DFT results

Crystal  Space group  Theory  Remark  ΔE_mix vs. R-3m KN3 and R-3m NaN3 [meV/atom]
K2NaN9  C2/m  rev-vdW-DF2  doubtful: it includes the strain energy of another functional's geometry  4.634